Task: estimate the HSE06 + spin-orbit coupling result for electrons in SbS2 in C2/m, No. 12.
Answer: Seebeck coefficient (1e+18 cm⁻³ doping, 300 K) -457 uV/K, Seebeck coefficient (1e+19 cm⁻³ doping, 300 K) -268 uV/K, Seebeck coefficient (1e+20 cm⁻³ doping, 300 K) -125 uV/K and Seebeck coefficient (1e+21 cm⁻³ doping, 300 K) -47 uV/K

Q: What does r²SCAN + spin-orbit coupling give for electrons in zirconyl fluoride in Pca21, No. 29?
A: The Seebeck coefficient (1e+18 cm⁻³ doping, 300 K) is -768 uV/K, the Seebeck coefficient (1e+19 cm⁻³ doping, 300 K) is -569 uV/K, the Seebeck coefficient (1e+20 cm⁻³ doping, 300 K) is -372 uV/K and the Seebeck coefficient (1e+21 cm⁻³ doping, 300 K) is -178 uV/K.

Q: What does HSE06 + spin-orbit coupling give for electrons in CaTaNbO6 in P-31c?
A: The Seebeck coefficient (1e+18 cm⁻³ doping, 300 K) is -702 uV/K, the Seebeck coefficient (1e+19 cm⁻³ doping, 300 K) is -504 uV/K, the Seebeck coefficient (1e+20 cm⁻³ doping, 300 K) is -309 uV/K and the Seebeck coefficient (1e+21 cm⁻³ doping, 300 K) is -133 uV/K.

Q: What does HSE06 + spin-orbit coupling give for electrons in strontium metavanadate in C2/c, No. 15?
A: The Seebeck coefficient (1e+18 cm⁻³ doping, 300 K) is -698 uV/K, the Seebeck coefficient (1e+19 cm⁻³ doping, 300 K) is -500 uV/K, the Seebeck coefficient (1e+20 cm⁻³ doping, 300 K) is -306 uV/K and the Seebeck coefficient (1e+21 cm⁻³ doping, 300 K) is -136 uV/K.

Task: estimate the r²SCAN + spin-orbit coupling result for holes in Ba2SrWO6 (barium strontium tungsten oxide) in R-3, No. 148.
Answer: Seebeck coefficient (1e+18 cm⁻³ doping, 300 K) 817 uV/K, Seebeck coefficient (1e+19 cm⁻³ doping, 300 K) 618 uV/K, Seebeck coefficient (1e+20 cm⁻³ doping, 300 K) 420 uV/K and Seebeck coefficient (1e+21 cm⁻³ doping, 300 K) 218 uV/K

Q: What does HSE06 + spin-orbit coupling give for electrons in VAgOF4 in P21/c, No. 14 (remark: The electrons are so heavy that they may hop rather than move in bands, which the calculation assumes)?
A: The Seebeck coefficient (1e+18 cm⁻³ doping, 300 K) is -857 uV/K, the Seebeck coefficient (1e+19 cm⁻³ doping, 300 K) is -659 uV/K, the Seebeck coefficient (1e+20 cm⁻³ doping, 300 K) is -460 uV/K and the Seebeck coefficient (1e+21 cm⁻³ doping, 300 K) is -259 uV/K.

Task: estimate the HSE06 + spin-orbit coupling result for holes in Tl2SnF6 (thallium tin fluoride) in P-3m1, No. 164.
Answer: Seebeck coefficient (1e+18 cm⁻³ doping, 300 K) 826 uV/K, Seebeck coefficient (1e+19 cm⁻³ doping, 300 K) 628 uV/K, Seebeck coefficient (1e+20 cm⁻³ doping, 300 K) 429 uV/K and Seebeck coefficient (1e+21 cm⁻³ doping, 300 K) 228 uV/K

Task: estimate the r²SCAN + spin-orbit coupling result for holes in Ge3AsP2 in C2/m, No. 12 (remark: The undoped crystal's own electrons and holes change the coefficient by 10 μV/K or more up to 10¹⁹ per cm³ at 900 K, and the second set's often at heavier doping and lower temperature too. Those values hang on the gap, and on giving electrons and holes the same relaxation time. r2SCAN usually makes a gap too narrow. HSE06 gives these bands a gap of 1.07 eV).
Answer: Seebeck coefficient (1e+18 cm⁻³ doping, 300 K) 452 uV/K, Seebeck coefficient (1e+19 cm⁻³ doping, 300 K) 258 uV/K, Seebeck coefficient (1e+20 cm⁻³ doping, 300 K) 98 uV/K and Seebeck coefficient (1e+21 cm⁻³ doping, 300 K) 15 uV/K